DFT results

formula & space group & case & theory & remark & result \\
\hline
indium monophosphide & F$\bar{4}$3m, #216 & Te_P at the P core of the 30° Shockley partial dislocation, Burgers vector 1/6⟨112⟩, line along ⟨110⟩, glide plane (111), core structure: glide set, with its core atoms paired along the line, one defect per 16.7 Å of line & dielectric-dependent r²SCAN hybrid on r²SCAN geometries & the same calculation in r2SCAN missed its lab check in Si; includes the potential of a charged line, which depends on the cell & E$_b$ to the dislocation (q = +1, E$_b$ > 0 attractive) 0.10 eV \\
gallium monoarsenide & F$\bar{4}$3m, #216 & interstitial Zn atom at the Ga-type core of a perfect 60-degree dislocation, Burgers vector 1/2⟨110⟩, line along ⟨110⟩, glide plane (111), core structure: glide set, with a 5/7 ring and a single period, one defect per 16.0 Å of line & HSE06 on r²SCAN geometries & the same calculation in r2SCAN missed its lab check in Si; the core shifts or is rebuilt, so it depends on the defects' spacing & segregation energy from the bulk (charge state +2) to the dislocation core (charge state 0), Fermi level at mid-gap, sign chosen so that positive means attraction 1.31 eV; E$_b$ to the dislocation (q = 0, E$_b$ > 0 attractive) 1.52 eV \\
BAs & F-43m & Ge on As's site at the As core of the 30° Shockley partial, Burgers vector 1/6⟨112⟩, line along ⟨110⟩, glide plane (111), core structure: glide set, with its core atoms paired along the line, one defect per 13.5 Å of line & HSE06 on r²SCAN geometries & the same calculation in r2SCAN missed its lab check in Si; includes the potential of a charged line, which depends on the cell & E$_b$ to the dislocation (q = -1, E$_b$ > 0 attractive) 0.81 eV \\
carborundum & P6$_3$mc, #186 & chlorine replacing carbon at the silicon-core 30° Shockley partial basal dislocation, 4H polytype, Burgers vector 1/3⟨1-100⟩, line along ⟨11-20⟩, glide plane (0001), core structure: glide set, with its core atoms paired along the line, one defect per 12.3 Å of line & HSE06 on r²SCAN geometries & the same calculation in r2SCAN missed its lab check in Si & binding energy to the dislocation (positive = attractive) at a Fermi level 0.72 eV above the VBM 0.96 eV; binding energy to the dislocation (positive = attractive) at a Fermi level 2.96 eV above the VBM 1.47 eV \\
gallium monophosphide & F$\bar{4}$3m, #216 & Si substituting for Ga at the Ga-core 60° perfect dislocation, Burgers vector 1/2⟨110⟩, line along ⟨110⟩, glide plane (111), core structure: glide set, with a 5/7 ring and a single period, one defect per 15.4 Å of line & HSE06 on r²SCAN geometries & the same calculation in r2SCAN missed its lab check in Si; includes the potential of a charged line, which depends on the cell & binding energy to the dislocation (positive = attractive) at a Fermi level 0.28 eV above the VBM 0.41 eV; binding energy to the dislocation (positive = attractive) at a Fermi level 1.51 eV above the VBM 1.46 eV \\
Si & Fd-3m & Co on Si's site at the Lomer edge dislocation, Burgers vector 1/2⟨110⟩, line along ⟨110⟩, glide plane (001), core structure: 5/7 ring, one defect per 15.4 Å of line & HSE06 on r²SCAN geometries & the same calculation in r2SCAN missed its lab check; may be much too strong, as the cell's other dislocations add to the shear; the crystal between the cell's cores is strongly sheared & E$_b$ to the dislocation (q = 0, E$_b$ > 0 attractive) 0.86 eV \\
germanium & Fd$\bar{3}$m, #227 & undissociated screw dislocation with interstitial Ge at its core,, Burgers vector 1/2⟨110⟩, line along ⟨110⟩, core structure: glide set, reconstructed with a double period, one defect per 16.1 Å of line & r²SCAN & this method missed its lab check in Si; the clean dislocation would itself be charged; the clean core has a lower form & E$_b$ to the dislocation (q = 0, E$_b$ > 0 attractive) 2.56 eV \\
aluminum monophosphide & F$\bar{4}$3m, #216 & Zn_i at the Al-terminated core of the 30° Shockley partial, Burgers vector 1/6⟨112⟩, line along ⟨110⟩, glide plane (111), core structure: glide set, with its core atoms paired along the line, one defect per 15.5 Å of line & HSE06 on r²SCAN geometries & the same calculation in r2SCAN missed its lab check in Si; includes the potential of a charged line, which depends on the cell & binding energy to the dislocation (positive = attractive) at a Fermi level 1.21 eV above the VBM 1.22 eV; binding energy to the dislocation (positive = attractive) at a Fermi level 2.28 eV above the VBM 1.29 eV \\
gallium(III) antimonide & F$\bar{4}$3m, #216 & Si_Ga at the Ga core of the 30° Shockley partial dislocation, Burgers vector 1/6⟨112⟩, line along ⟨110⟩, glide plane (111), core structure: glide set, with its core atoms paired along the line, one defect per 17.3 Å of line & HSE06 on r²SCAN geometries & the same calculation in r2SCAN missed its lab check in Si; includes the potential of a charged line, which depends on the cell; an electronic state is unsure & E$_b$ to the dislocation (q = +1, E$_b$ > 0 attractive) 0.55 eV \\
AlN & P63mc & interstitial Li at the threading edge (a-type) dislocation, Burgers vector 1/3⟨11-20⟩, line along [0001], glide plane (1-100), core structure: 4 ring, one defect per 10.0 Å of line & r²SCAN & this method missed its lab check in Si; the clean core has a lower form, which was corrected for; the core shifts or is rebuilt, so it depends on the defects' spacing & E$_b$ to the dislocation (q = +1, E$_b$ > 0 attractive) 1.57 eV \\
GaN & P63mc & interstitial Cu at the threading edge (a-type) dislocation, Burgers vector 1/3⟨11-20⟩, line along [0001], glide plane (1-100), core structure: 8 ring, one defect per 10.4 Å of line & HSE06 on r²SCAN geometries & the same calculation in r2SCAN missed its lab check in Si; the clean core has a lower form, which was corrected for; the core shifts or is rebuilt, so it depends on the defects' spacing & E$_b$ to the dislocation (q = +1, E$_b$ > 0 attractive) 4.28 eV \\
aluminium arsenide & F$\bar{4}$3m, #216 & substitutional Zn on the Al site at the As-core 90° Shockley partial, Burgers vector 1/6⟨112⟩, line along ⟨110⟩, glide plane (111), core structure: glide set, with the double-period reconstruction, one defect per 16.1 Å of line & r²SCAN & this method missed its lab check in Si; includes the potential of a charged line, which depends on the cell & binding energy to the dislocation (positive = attractive) at a Fermi level 0.78 eV above the VBM 0.66 eV; binding energy to the dislocation (positive = attractive) at a Fermi level 1.18 eV above the VBM 0.66 eV \\